Computed values

- thorium phosphide (ThP2) (P4/nmm): DFT-r2SCAN volume 22.0 Å³ per atom
- scandium platinum silicide (ScPt2Si) (Pnma): DFT-r2SCAN volume 16.0 Å³ per atom
- titanium nitride (Ti3N4) (P6_3/m): DFT-PBE volume 14.0 Å³ per atom
- ilmenite-type MnVO3 (P-1): r2SCAN+U+rVV10 volume 10.5 Å³ per atom
- zirconium manganese nitride (Zr2Mn2N) (P-3m1): r2SCAN+rVV10 volume 16.1 Å³ per atom
- silver molybdenum sulfide (AgMo6S8) (R-3): DFT-r2SCAN volume 18.3 Å³ per atom
- Ba2PoO4 (Cmce): DFT-r2SCAN volume 18.8 Å³ per atom
- copper oxide (Cu7O8) (R-3m): DFT-r2SCAN volume 12.2 Å³ per atom